First-principles data

We ran PBEsol+SOC on LaAu2Zn3 (P6/mmm, no. 191) (at the lattice parameters of LaRh2Zn3) and found that its density of states within about 0.2 eV of the Fermi energy is 0.553 states/eV per atom. When vanadium(II) sulfide (P-6m2, no. 187) is calculated with TM, the density of states within about 0.2 eV of the Fermi energy is 0.740 states/eV per atom and the mean Fermi speed is 3.553 10⁵ m/s.